Computed values

With r2SCAN meta-GGA, we obtain for the (1 1 0) surface plane of hafnium zirconium titanium nitride Hf2Zr2TiN5 in I4mm, no. 107 (9.0 Å slab) a work function of 2.02 eV.

Calculations on a (001) film of HfTi2Sb (about 8 Å thick (on the ordered crystal's own axes)) with DFT (PBEsol) yield a work function of 4.03 eV.